Calculated properties

Formula, Space group, Method, Magnetization M [μB/atom]
Y3Rh2Cu, "P4/mmm, tetragonal", r2SCAN, 0.00